{"compound": "diamond cubic Si", "space_group": "Fd-3m", "system": "interstitial Si, charge +1, spin 1/2, about C3v symmetry, nucleus: Si with 4 Si at 2.35 to 2.38 Å, 3.06 Å from the atom with the most spin, mean of 3 alike", "method": "DD-PBE0 on HSE06 geometries", "remark": "this charge is never the stable one; the isotropic part lacks core polarization", "Si-29 contact hyperfine constant [MHz]": -16.1, "²⁹Si anisotropic HFCC A_aniso (A∥ = A_iso + 2A_aniso) [MHz]": -1.56}
{"compound": "4H-SiC", "space_group": "P63mc", "system": "Ge on Si's site next to interstitial H, 4H polytype, charge 0, spin 1/2, on the quasi-cubic site of Si, about Cs symmetry, nucleus: Si with 4 C at 1.87 to 1.89 Å, 3.97 Å from the atom with the most spin, mean of 2 alike", "method": "r2SCAN on HSE06 geometries", "remark": "this charge is never the stable one; the isotropic part lacks core polarization", "Si-29 contact hyperfine constant [MHz]": -32.5, "²⁹Si anisotropic HFCC A_aniso (A∥ = A_iso + 2A_aniso) [MHz]": -3.19}